r2SCAN+U+rVV10 run on SnMoO2 in #13 finished: EFG V_zz (Sn) = 13.6 ×10²¹ V/m², η_Q(Sn) = 0.07, EFG V_zz (Mo) = 3.71 ×10²¹ V/m², η_Q(Mo) = 0.28, unsigned quadrupole coupling constant (QCC) of Mo = 1.97 MHz, highest zero-field quadrupole resonance frequency of the Mo nuclei = 0.584 MHz
r2SCAN meta-GGA run on MoFe3Pt4 in #51 finished: EFG V_zz (Mo) = -2.64 ×10²¹ V/m², η_Q(Mo) = 0.84, unsigned quadrupole coupling constant (QCC) of Mo = 1.40 MHz, highest zero-field quadrupole resonance frequency of the Mo nuclei = 0.381 MHz
r2SCAN meta-GGA run on BiCo2GaS6 in P21/m finished: EFG V_zz (Bi) = 36.3 ×10²¹ V/m², η_Q(Bi) = 1, unsigned quadrupole coupling constant (QCC) of Bi = 371 MHz, highest zero-field quadrupole resonance frequency of the Bi nuclei = 56.5 MHz, EFG V_zz (Ga) = -5.56 ×10²¹ V/m², η_Q(Ga) = 0.64
r2SCAN meta-GGA run on KNa3MoO5 in C2/m finished: EFG V_zz (K) = 1.17 ×10²¹ V/m², η_Q(K) = 1, unsigned quadrupole coupling constant (QCC) of K = 1.71 MHz, highest zero-field quadrupole resonance frequency of the K nuclei = 0.985 MHz, EFG V_zz (Mo) = -14.8 ×10²¹ V/m², η_Q(Mo) = 0.08
r2SCAN meta-GGA run on Ta3NbOs2 in #65 finished: EFG V_zz (Nb) = -9.45 ×10²¹ V/m², η_Q(Nb) = 0.08, unsigned quadrupole coupling constant (QCC) of Nb = 73.1 MHz, highest zero-field quadrupole resonance frequency of the Nb nuclei = 12.2 MHz
r2SCAN meta-GGA run on LaPd4Cu in #187 finished: EFG V_zz (La) = 8.69 ×10²¹ V/m², η_Q(La) = 0.00, unsigned quadrupole coupling constant (QCC) of La = 43.3 MHz, highest zero-field quadrupole resonance frequency of the La nuclei = 9.28 MHz, EFG V_zz (Cu) = -5.33 ×10²¹ V/m², η_Q(Cu) = 0.00
r2SCAN meta-GGA run on Nb6OsPt in #200 finished: EFG V_zz (Nb) = 9.31 ×10²¹ V/m², η_Q(Nb) = 0.52, unsigned quadrupole coupling constant (QCC) of Nb = 72.0 MHz, highest zero-field quadrupole resonance frequency of the Nb nuclei = 11.7 MHz, EFG V_zz (Os) = 0.00 ×10²¹ V/m², EFG V_zz (Pt) = 0.00 ×10²¹ V/m²
r2SCAN meta-GGA run on GeV4Se8 in #119 finished: EFG V_zz (Ge) = 0.33 ×10²¹ V/m², η_Q(Ge) = 0.00, unsigned quadrupole coupling constant (QCC) of Ge = 1.58 MHz, highest zero-field quadrupole resonance frequency of the Ge nuclei = 0.263 MHz, EFG V_zz (V) = -2.84 ×10²¹ V/m², η_Q(V) = 0.74
r2SCAN+rVV10 run on CaCuVTe3 in #11 finished: EFG V_zz (Ca) = 1.41 ×10²¹ V/m², η_Q(Ca) = 0.94, unsigned quadrupole coupling constant (QCC) of Ca = 1.39 MHz, highest zero-field quadrupole resonance frequency of the Ca nuclei = 0.270 MHz, EFG V_zz (Cu) = 1.21 ×10²¹ V/m², η_Q(Cu) = 0.29
r2SCAN meta-GGA run on TlIn2IO8 in Cmmm finished: EFG V_zz (I) = 4.13 ×10²¹ V/m², η_Q(I) = 0.64, unsigned quadrupole coupling constant (QCC) of I = 68.6 MHz, highest zero-field quadrupole resonance frequency of the I nuclei = 19.3 MHz
r2SCAN meta-GGA run on perovskite GdInO3 finished: EFG V_zz (Gd) = -20.2 ×10²¹ V/m², η_Q(Gd) = 0.70, unsigned quadrupole coupling constant (QCC) of Gd = 622 MHz, highest zero-field quadrupole resonance frequency of the Gd nuclei = 335 MHz, EFG V_zz (In) = 4.02 ×10²¹ V/m², η_Q(In) = 0.75
r2SCAN+rVV10 run on Ba3CaS4 in #65 finished: EFG V_zz (Ca) = 0.47 ×10²¹ V/m², η_Q(Ca) = 0.08, unsigned quadrupole coupling constant (QCC) of Ca = 0.459 MHz, highest zero-field quadrupole resonance frequency of the Ca nuclei = 0.098 MHz
r2SCAN meta-GGA run on Ti2RhCu in #139 finished: EFG V_zz (Cu) = -2.49 ×10²¹ V/m², η_Q(Cu) = 0.00, unsigned quadrupole coupling constant (QCC) of Cu = 13.2 MHz, highest zero-field quadrupole resonance frequency of the Cu nuclei = 6.62 MHz
r2SCAN+rVV10 run on Cs2Ga6Ge3Te14 in #164 finished: EFG V_zz (Cs) = 3.34 ×10²¹ V/m², η_Q(Cs) = 0.00, unsigned quadrupole coupling constant (QCC) of Cs = 0.277 MHz, highest zero-field quadrupole resonance frequency of the Cs nuclei = 0.059 MHz, EFG V_zz (Ga) = 2.85 ×10²¹ V/m², η_Q(Ga) = 0.15
r2SCAN meta-GGA run on WPt3Zn2 in #123 finished: EFG V_zz (W) = 3.23 ×10²¹ V/m², η_Q(W) = 0.00, EFG V_zz (Zn) = -2.29 ×10²¹ V/m², η_Q(Zn) = 0.00, unsigned quadrupole coupling constant (QCC) of Zn = 6.75 MHz, highest zero-field quadrupole resonance frequency of the Zn nuclei = 2.03 MHz
r2SCAN+rVV10 run on K2Cu2SeS in #38 finished: EFG V_zz (S) = -5.41 ×10²¹ V/m², η_Q(S) = 0.51, unsigned quadrupole coupling constant (QCC) of S = 9.08 MHz, highest zero-field quadrupole resonance frequency of the S nuclei = 4.73 MHz